HISS predicts that a V_O–NH complex near the o-HfO2(100)/a-SiO2 interface (0.3 Å beyond interface 1, inside orthorhombic HfO2) (remark: one site in one model; a metastable level in HSE06; a nearby site is lower; a lower state of another sort isn't counted; includes a wider rearrangement of the stack; its depth differs with its charge; the same calculation in HSE06 missed its lab check) has an ε(+2/+1) − E_VBM (orthorhombic HfO2) of 2.68 eV.